Computed values

Crystal; Symmetry; Theory; ΔE (vs. P21 phase) [meV atom⁻¹]
YAgSSe; Cmm2; r2SCAN+D3(BJ)-ATM; 0.23